Simulation summary

Calculations on a nearest-neighbor Hf_Al–Mg_Al pair in theta-Al2O3 (charge +1, spin 1/2, on the Al site with 6 O at a mean 1.93 Å and the Al site with 6 O at a mean 1.93 Å, about C1 symmetry, nucleus: Hf with 6 O at 1.96 to 2.16 Å, part of the defect, 4.69 Å from the atom with the most spin) with PBEsol on HSE06 geometries (remark: HSE06, which gave the structure, may spread the hole too far) yield a net spin on the atom (in its Voronoi cell) of 0.000 electrons.
Calculations on Pt_i in cubic perovskite SrTiO3 with DD-RSH-CAM (remark: a lower state may be missing; a charge may not be stable; this method missed its lab check on levels) yield a zero phonon line (electron capture at charge +3) of 3.38 eV, a relaxation energy (electron capture at charge +3) of 1.10 eV, a mean phonon energy (electron capture at charge +3) of 80 meV, a lower bound on the Huang Rhys factor (electron capture at charge +3) of 13.8, a classical barrier to nonradiative capture (electron capture at charge +3) of 1.19 eV and an emission peak if radiative (electron capture at charge +3) of 2.29 eV.